DFT results

compound & symmetry & case & theory & remark & result & experiment \\
\hline
SnCd$_5$S$_2$Te$_4$ & #8 & - & GGA-PBEsol & - & formation energy per atom -0.3 eV atom⁻¹ & - \\
ordered Si$_{0.5}$Ge$_{0.25}$Sn$_{0.25}$ & #160 & pressure: 8 GPa & GFN1-xTB (tight binding) & - & cell volume per atom 23 Å³ per atom & - \\
InAlTe3 & C2/m & - & HSE06+D3(BJ) & - & computed band gap 0.5 eV & - \\
WC-type MoN & #187 & +2.4% shear deformation between [11$\bar{2}$0] and [0001] & HSE & - & computed band gap 0.0 eV & unstrained MoN (hexagonal, ordered, P63mc): band gap 0 eV (a metal, no gap) \\
WPd$_2$ & #139 & - & SCAN & doubtful: it includes the strain energy of another functional's geometry & formation energy per atom 0.1 eV atom⁻¹ & - \\
Mg$_2$LaInSi & #107 & - & GGA-PBEsol & - & formation energy per atom -0.4 eV atom⁻¹ & - \\
AgMg2GaS4 & I-42m & - & HSE & - & computed band gap 3.3 eV & - \\
Cd2Zn3O5 & Cm & +2.4% uniaxial strain along [100] & r²SCAN & - & energy difference ΔE with respect to the unstrained lattice 2.826 meV atom⁻¹; uniaxial stress σ (positive in tension) 2.878 GPa & - \\
MgY$_2$Au & #123 & - & HSE & without LO-TO splitting & highest-frequency Γ mode without LO–TO splitting 230 1/cm & - \\
BaSrMnTeO$_6$ & #216 & - & HSE & not the ground state & maximum phonon frequency at Γ (simulation cell) 744.0 1/cm; highest spin magnetic moment among all atomic sites 4.405 μ_B & - \\
Mg2ZnCd2O5 & Imm2 & - & r²SCAN & - & cell volume per atom 13 Å³ per atom & - \\
V2W3C2N3 & P-6m2 & - & GGA-PBEsol & - & cell volume per atom 10 Å³ per atom & - \\
FrKAg$_2$Te$_2$ & #164 & - & HSE & - & cell volume per atom 36 Å³ per atom & - \\
SrLaAu2P2 & P-3m1 & on the lattice of SrLaPt2P2 & HSE & - & computed band gap 0.0 eV & - \\
Cu$_3$Zn$_2$Sb & #164 & - & DFT-LDA & - & electronic density of states near the Fermi level (within about 0.2 eV) 0.305 states/eV per atom & - \\
ordered Cd$_{0.2}$Hg$_{0.6}$Zn$_{0.2}$S & #160 & - & Stillinger-Weber (force field) & - & cell volume per atom 24 Å³ per atom & - \\
rhombohedral ZnIn2S4 & R3m & - & SevenNet-l3i5+D3(BJ) (machine-learned potential) & - & formation energy per atom -0.7 eV atom⁻¹ & - \\
SrMgYWO6 & Cm & - & TM & - & cell volume per atom 13 Å³ per atom & - \\
NaCaClBr$_2$ & #63 & - & HSE & - & B$_0$ 19 GPa & - \\
Sr2PdPtP2 & Pc & - & r²SCAN & without LO-TO splitting & highest-frequency Γ mode without LO–TO splitting 328 1/cm & - \\
Zr$_3$S$_2$Se$_4$ & #156 & - & r2SCAN+D3(BJ) & without LO-TO splitting & highest-frequency Γ mode without LO–TO splitting 324 1/cm & - \\
Sr$_2$AuO$_2$Br & #166 & - & r2SCAN50 & - & computed band gap 6.8 eV & - \\
NbW$_3$MoC$_5$ & #156 & - & DFT-LDA & - & electronic density of states near the Fermi level (within about 0.2 eV) 0.280 states/eV per atom & - \\
In5AlAs3Bi3 & P3m1 & -3% uniaxial strain along [11-20] & r²SCAN & - & cell volume per atom 32 Å³ per atom & - \\